Calculated properties

[r2SCAN] Y₂V₂Ge₂C (space group I4/mmm, tetragonal): avg. Bader charge (Y) = 1.60 e, avg. Bader charge (V) = 1.12 e, avg. Bader charge (Ge) = -1.77 e, avg. Bader charge (C) = -1.90 e
[r2SCAN] Sc₂ZrAgO (space group P4/mmm, tetragonal): avg. Bader charge (Sc) = 1.41 e, avg. Bader charge (Zr) = 1.19 e, avg. Bader charge (Ag) = -2.41 e, avg. Bader charge (O) = -1.61 e
[r2SCAN] YAgO₃ (space group Pbcm, orthorhombic): avg. Bader charge (Ag) = 1.15 e, avg. Bader charge (Y) = 2.28 e, avg. Bader charge (O) = -1.14 e
[r2SCAN] Sc₈ZnC₄ (space group C2/m, monoclinic): avg. Bader charge (Sc) = 1.44 e, avg. Bader charge (Zn) = -1.88 e, avg. Bader charge (C) = -2.42 e
[r2SCAN] Mg₄Ag₂Zn₃ (space group P3̄m1, trigonal): avg. Bader charge (Mg) = 1.55 e, avg. Bader charge (Ag) = -1.67 e, avg. Bader charge (Zn) = -0.95 e
[r2SCAN+rVV10] Sb₂AsTe (space group R3̄m, rhombohedral): avg. Bader charge (Sb) = 0.37 e, avg. Bader charge (As) = -0.45 e, avg. Bader charge (Te) = -0.30 e
[r2SCAN] RbBiTi₂O₆ (space group C2/c, monoclinic): avg. Bader charge (Rb) = 0.86 e, avg. Bader charge (Bi) = 1.96 e, avg. Bader charge (Ti) = 2.24 e, avg. Bader charge (O) = -1.22 e
[r2SCAN+rVV10] AgPSe₂ (space group P2₁2₁2₁, orthorhombic): avg. Bader charge (Ag) = 0.32 e, avg. Bader charge (P) = 0.37 e, avg. Bader charge (Se) = -0.35 e
[r2SCAN+rVV10] Ba₃TeSe₂ (space group Immm, orthorhombic): avg. Bader charge (Ba) = 1.43 e, avg. Bader charge (Te) = -1.39 e, avg. Bader charge (Se) = -1.45 e
[r2SCAN] TiSn2O6 (space group P42/mnm): avg. Bader charge (Ti) = 2.41 e, avg. Bader charge (Sn) = 2.62 e, avg. Bader charge (O) = -1.27 e
[r2SCAN+U] VSb₄O₁₂ (space group P1, triclinic): avg. Bader charge (V) = 2.18 e, avg. Bader charge (Sb) = 3.12 e, avg. Bader charge (O) = -1.22 e
[r2SCAN] La₂RhAgGa (space group P2₁/m, monoclinic): avg. Bader charge (La) = 1.33 e, avg. Bader charge (Rh) = -1.35 e, avg. Bader charge (Ag) = -1.08 e, avg. Bader charge (Ga) = -0.23 e
[r2SCAN] TaMoCo (space group Ima2, orthorhombic): avg. Bader charge (Ta) = 0.92 e, avg. Bader charge (Mo) = 0.11 e, avg. Bader charge (Co) = -1.03 e
[r2SCAN] Pd₅AgBi₂ (space group I4/mmm, tetragonal): avg. Bader charge (Pd) = -0.24 e, avg. Bader charge (Ag) = 0.09 e, avg. Bader charge (Bi) = 0.55 e
[r2SCAN] Fr3K(SeO3)2 (space group P-3m1): avg. Bader charge (Fr) = 0.88 e, avg. Bader charge (K) = 0.89 e, avg. Bader charge (Se) = 1.91 e, avg. Bader charge (O) = -1.22 e
[r2SCAN] Sc₃RhIn₃Sn₂ (space group P6̄2m, hexagonal): avg. Bader charge (Sc) = 1.49 e, avg. Bader charge (Rh) = -1.47 e, avg. Bader charge (In) = -0.05 e, avg. Bader charge (Sn) = -1.43 e
[r2SCAN+U] Cu₈O₇ (space group I4̄m2, tetragonal): avg. Bader charge (Cu) = 0.95 e, avg. Bader charge (O) = -1.09 e
[r2SCAN] Mg₅InGa (space group C2/c, monoclinic): avg. Bader charge (Mg) = 1.22 e, avg. Bader charge (In) = -2.99 e, avg. Bader charge (Ga) = -3.11 e
[r2SCAN+rVV10] C₁₄H₁₂CaN₂O₁₀ (space group P1̄, triclinic): avg. Bader charge (Ca) = 1.67 e, avg. Bader charge (C) = 0.28 e, avg. Bader charge (O) = -0.96 e, avg. Bader charge (N) = 0.37 e, avg. Bader charge (H) = 0.27 e
[r2SCAN+U] wurtzite MnO (space group P6₃mc, hexagonal): avg. Bader charge (Mn) = 1.44 e, avg. Bader charge (O) = -1.44 e
[r2SCAN] ordered Ni₃Ga₁.₅Al₀.₅ (space group P2₁/m, monoclinic): avg. Bader charge (Ni) = -0.49 e, avg. Bader charge (Ga) = 0.33 e, avg. Bader charge (Al) = 1.93 e
[r2SCAN] La₁₁Cu₄Al₉ (space group Cmmm, orthorhombic): avg. Bader charge (La) = 1.11 e, avg. Bader charge (Cu) = -1.11 e, avg. Bader charge (Al) = -0.87 e
[r2SCAN+rVV10] P4O6S4 (space group I-4c2): avg. Bader charge (P) = 3.32 e, avg. Bader charge (O) = -1.58 e, avg. Bader charge (S) = -0.95 e
[r2SCAN] ScRhGa₅ (space group P4/mmm, tetragonal): avg. Bader charge (Sc) = 1.44 e, avg. Bader charge (Rh) = -1.08 e, avg. Bader charge (Ga) = -0.07 e